- LiHf₂Al₅ (space group No. 55): r²SCAN ρ(300 K) 10 μΩ·cm
- Y₃Ge₅ (space group No. 43): r²SCAN ρ(300 K) 123 μΩ·cm
- CoIn₃ (space group No. 136): r²SCAN ρ(300 K) 43 μΩ·cm